First-principles data

Q: What does HSE06 give for LaTiSiO5 in C2/c, monoclinic?
A: The calculated direct gap Eg^dir is 3.01 eV.

Q: What does r²SCAN give for Tl2CrZr2S6 in C2/m?
A: The hole mass along the b-axis is 1.4 mₑ, the effective mass of holes at an angle of 6° to [101] is 2.5 mₑ and the effective mass of holes at an angle of 6° to [10−1] is 12 mₑ.

Q: What does HSE06 give for C8H7N3O3S in P-1, triclinic?
A: The calculated direct gap Eg^dir is 3.43 eV and the calculated Eg^SOC is 3.01 eV.

Q: What does r²SCAN give for Na2RhCuH6 in P-3m1, trigonal?
A: The average net Bader charge per Na atom is 0.86 e, the average net Bader charge per Rh atom is 0.01 e, the average net Bader charge per Cu atom is 0.37 e and the average net Bader charge per H atom is -0.35 e.

Task: estimate the r²SCAN shifted to the HSE06 gap result for YCu3O2(SeO3)2Cl in Pmmn, orthorhombic.
Answer: refractive index n (λ → ∞) 1.94, optical dielectric constant 3.75, n(589 nm) 1.99, zero-frequency electronic birefringence Δn(0) 0.067, refractive-index anisotropy at 589 nm 0.078 and Abbe's number 25

Task: estimate the r²SCAN+rVV10 result for Sr2PbSe3 in Immm.
Answer: ΔE_hull 8 meV atom⁻¹, energy of cohesion 4.33 eV/atom, ρ 5.71 g/cm^3 and ΔEf with SOC -1.770 eV/atom

Task: estimate the r²SCAN result for La6Sn3N2 in I4/mmm, tetragonal.
Answer: La-5d N(EF) per eV per La atom 0.11, La-4f N(EF) per eV per La atom 0.026, Sn-5s N(EF) per eV per Sn atom 0.002, Sn-5p N(EF) per eV per Sn atom 0.19 and N-2p N(EF) per eV per N atom 0.028

Task: estimate the r²SCAN result for Sr3AgSn3 in C2/m, monoclinic.
Answer: average net Bader charge per Sr atom 1.36 e, average net Bader charge per Ag atom -0.65 e and average net Bader charge per Sn atom -1.14 e

Q: What does r²SCAN+rVV10 give for La2BiS in R-3m, rhombohedral?
A: The average net Bader charge per La atom is 1.55 e, the average net Bader charge per Bi atom is -1.57 e and the average net Bader charge per S atom is -1.54 e.

Q: What does r²SCAN+rVV10 give for KCaPrBr6 in P-31c, trigonal?
A: The mean atomic volume is 37 Å3/atom.

Q: What does r²SCAN+rVV10 give for K2NaScAs2 in Ibam, orthorhombic?
A: The distance between the nearest scandium and arsenic atoms is 2.67 angstrom, the distance between the nearest sodium and arsenic atoms is 2.97 angstrom and the distance between the nearest potassium and arsenic atoms is 3.35 angstrom.

Q: What does r²SCAN+rVV10 give for KCaBr2Cl in Cmcm, orthorhombic?
A: The ΔHf is -2.4 eV/atom.

Task: estimate the r²SCAN result for HfPtAl in P-62c.
Answer: real part ε1 of the complex permittivity for 633 nm light 5.4 and imaginary part of the dielectric function at 633 nm 27

Q: What does r²SCAN+rVV10 give for TlCuUTe4 in P21/m?
A: The density of states at the Fermi level with spin-orbit coupling is 0.21 per eV per atom.

Task: estimate the r²SCAN+rVV10 result for Ca3LaSe4 in Cmmm.
Answer: mean atomic volume 26 Å3/atom

Q: What does r²SCAN give for Pd2RhGe in Fmmm, orthorhombic?
A: The real part ε1 of the complex permittivity for 633 nm light is -1.8 and the imaginary part of the dielectric function at 633 nm is 28.

Task: estimate the r²SCAN result for Am6ZrO12 in R-3.
Answer: elastic modulus c15 3.1 GPa

Q: What does r²SCAN give for NiRh3Ge4 in Pm, monoclinic?
A: The electronic density of states at the Fermi level N(EF) is 0.30 per eV per atom.

Task: estimate the r²SCAN result for TaMnIrGa in F-43m, cubic.
Answer: number of 5d electrons per tantalum atom in filled states 3.9, normalized first moment of the occupied Ta 5d projected density of states about the VBM -3.80 eV, number of 3d electrons per manganese atom in filled states 6.1, normalized first moment of the occupied Mn 3d projected density of states about the VBM -1.59 eV, number of 5d electrons per iridium atom in filled states 7.9 and normalized first moment of the occupied Ir 5d projected density of states about the VBM -4.30 eV

Task: estimate the r²SCAN result for Sc2Pt2In3Ge in Cm.
Answer: number of 3d electrons per scandium atom in filled states 1.8, centroid of the occupied Sc 3d PDOS (EF = 0) -2.14 eV, number of 5d electrons per platinum atom in filled states 9.0, centroid of the occupied Pt 5d PDOS (EF = 0) -4.00 eV, number of 5s electrons per indium atom in filled states 1.1 and centroid of the occupied In 5s PDOS (EF = 0) -6.50 eV

Q: What does r²SCAN+rVV10 give for BaCaI4 in P2/m?
A: The me* is 0.70 mₑ.

Q: What does r²SCAN+rVV10 give for Rb3Ce3TiS8 in R-3m, rhombohedral?
A: The local magnetic moment on Ce is 0.93 μ_B and the local magnetic moment on Ti is 0.17 μ_B.

Q: What does r²SCAN give for Sc2ZrCo4Ge4 in Immm, orthorhombic?
A: The modulus of the zirconium nuclear quadrupole coupling e²Qq/h is 6.73 MHz, the position of the highest-frequency peak in the zirconium NQR spectrum is 1.91 MHz, the Co-site Vzz is 3.51 ×10²¹ V/m², the Co-site field-gradient asymmetry parameter is 0.89, the modulus of the cobalt nuclear quadrupole coupling e²Qq/h is 35.6 MHz and the position of the highest-frequency peak in the cobalt NQR spectrum is 6.98 MHz.

Task: estimate the r²SCAN result for ZnGaON in P3m1, trigonal.
Answer: bulk modulus B 157 GPa